Q: What does r²SCAN+rVV10 shifted to the HSE06 gap give for CaHgBr2 in R-3m?
A: The refractive index at 589 nm (across c) is 2.02 and the refractive index at 589 nm (along c) is 1.97.

Q: What does r²SCAN give for BaCa2MgZn4 in R-3m?
A: The states at the Fermi level is 0.82 per eV per atom.

Task: estimate the r²SCAN result for Sc2RhIn in P4/mmm.
Answer: elastic constant (C11) 140 GPa, elastic constant (C12) 64.0 GPa, elastic constant (C13) 82.7 GPa, elastic constant (C33) 109 GPa, elastic constant (C44) 55.3 GPa and elastic constant (C66) 43.3 GPa

Task: estimate the r²SCAN result for Th2Fe2Sn2C in C2/m.
Answer: states at Fermi level with spin-orbit coupling 0.32 per eV per atom

Task: estimate the r²SCAN result for SrRhPdSn2 in I-4m2.
Answer: states at Fermi level with spin-orbit coupling 0.60 per eV per atom

Q: What does r²SCAN give for W2Fe3Co in P6_3/mmc?
A: The states at the Fermi level per eV per atom of its element (W 5d) is 0.82, the states at the Fermi level per eV per atom of its element (Fe 3d) is 0.63 and the states at the Fermi level per eV per atom of its element (Co 3d) is 0.74.

Task: estimate the r²SCAN result for Zr4BN in Imma.
Answer: elastic constant (C44) 99.9 GPa, elastic constant (C55) 92.9 GPa and elastic constant (C66) 35.5 GPa

Task: estimate the r²SCAN result for Ba2Pb in Pnma.
Answer: elastic constant (C44) 9.7 GPa, elastic constant (C55) 12.3 GPa and elastic constant (C66) 16.7 GPa

Task: estimate the r²SCAN+U result for CoW(PO4)2 in P2_1/m.
Answer: electrons per atom (filled shells, Co 3d) 7.2, band centre from the valence band top (filled shells, Co 3d) -3.33 eV, electrons per atom (filled shells, W 5d) 3.5, band centre from the valence band top (filled shells, W 5d) -4.03 eV, electrons per atom (filled shells, P 3p) 1.0 and band centre from the valence band top (filled shells, P 3p) -6.83 eV

Q: What does r²SCAN give for SrMgNi8Sn4 in I422?
A: The states at Fermi level with spin-orbit coupling is 0.52 per eV per atom.

Q: What does r²SCAN give for MgPdTeO6 in P-31c?
A: The mean Bader basin volume (Mg) is 5.1 Å³, the mean Bader basin volume (Pd) is 10.7 Å³, the mean Bader basin volume (Te) is 8.5 Å³ and the mean Bader basin volume (O) is 12.8 Å³.

Q: What does r²SCAN give for scheelite LuLF?
A: The mean Bader basin volume (Li) is 3.0 Å³, the mean Bader basin volume (Lu) is 11.1 Å³ and the mean Bader basin volume (F) is 13.6 Å³.